{"compound": "trigonal copper iodide", "space_group": "P3m1", "measured": "CuI (F-43m): band gap = 2.95 eV (298 K)", "method": "PBE+D3(BJ)", "calculated lowest direct bandgap [eV]": 1.595}